Calculated properties

crystal  symmetry  functional  result
C₃H₉ClOPdS  P2₁/c  r2SCAN+rVV10 shifted to the HSE06 gap  refractive index (589 nm, 15° from c) 1.78; index of refraction for b-polarized light (589 nm) 1.87; 589 nm refractive index along an indicatrix axis inclined at 12° to a 1.96
RbOCN  Ima2  r2SCAN meta-GGA  ⟨V_Bader⟩(Rb) 26.1 Å³; ⟨V_Bader⟩(C) 6.9 Å³; ⟨V_Bader⟩(O) 18.6 Å³; ⟨V_Bader⟩(N) 21.0 Å³